First-principles data

Compound & Symmetry & System & Theory & Near-Fermi-level density of states (DOS, window half-width ≈ 0.4 eV) [states/eV per atom] \\
\hline
rock-salt TaC & Fm-3m, cubic & Ag substituting for Ta, 1-in-27 replacement & HSE & 0.230 \\